Simulation summary

We ran r2SCAN shifted to the HSE06 gap on Cu3Zn3Te2O12 [I2_13, no. 199] and found that its refractive index n (λ → ∞) is 2.04, its electronic dielectric constant is 4.17, its n(589 nm) is 2.11, its Abbe number is 17, its energy at which direct absorption first reaches 1 per micrometre is 3.13 eV and its theoretical absorption onset energy minus bandgap is 0.22 eV.
When TlGaP2S7 [C2, no. 5] is calculated with r2SCAN shifted to the HSE06 gap, the refractive index n (λ → ∞) is 2.38, the electronic dielectric constant is 5.66, the n(589 nm) is 2.51, the birefringence Δn at long wavelengths is 0.131, the Δn at 589 nm is 0.172 and the Abbe number is 13.
We ran r2SCAN+rVV10 shifted to the HSE06 gap on ZnSbO2Br [P2_1/m, no. 11] and found that its refractive index n (λ → ∞) is 2.09, its electronic dielectric constant is 4.35, its n(589 nm) is 2.16, its birefringence Δn at long wavelengths is 0.060, its Δn at 589 nm is 0.064 and its Abbe number is 21.
When SmCoB5O10 [P21/c] is calculated with r2SCAN+U shifted to the HSE06 gap, the refractive index n (λ → ∞) is 1.76, the electronic dielectric constant is 3.09, the n(589 nm) is 1.77, the birefringence Δn at long wavelengths is 0.039, the Δn at 589 nm is 0.041 and the Abbe number is 69.
We ran r2SCAN shifted to the HSE06 gap on CsIrTeO6 [Imma, no. 74] and found that its refractive index n (λ → ∞) is 2.69, its electronic dielectric constant is 7.26, its n(589 nm) is 2.61, its birefringence Δn at long wavelengths is 0.943, its Δn at 589 nm is 1.408 and its energy at which direct absorption first reaches 1 per micrometre is 1.42 eV.
We ran r2SCAN shifted to the HSE06 gap on Cs2TlLuF6 [Fm-3m] and found that its refractive index n (λ → ∞) is 1.59, its electronic dielectric constant is 2.52, its n(589 nm) is 1.61, its Abbe number is 47, its energy at which direct absorption first reaches 1 per micrometre is 6.30 eV and its theoretical absorption onset energy minus bandgap is 0.28 eV.
We ran r2SCAN shifted to the HSE06 gap on KEuGe2O6 [C2/c, no. 15] and found that its refractive index n (λ → ∞) is 1.71, its electronic dielectric constant is 2.92, its n(589 nm) is 1.74, its birefringence Δn at long wavelengths is 0.032, its Δn at 589 nm is 0.037 and its Abbe number is 24.
We ran r2SCAN+rVV10 shifted to the HSE06 gap on SrLaAuTe3 [Cmcm, no. 63] and found that its refractive index n (λ → ∞) is 2.97, its electronic dielectric constant is 8.82, its n(589 nm) is 3.56, its birefringence Δn at long wavelengths is 0.024, its Δn at 589 nm is 0.053 and its energy at which direct absorption first reaches 1 per micrometre is 1.84 eV.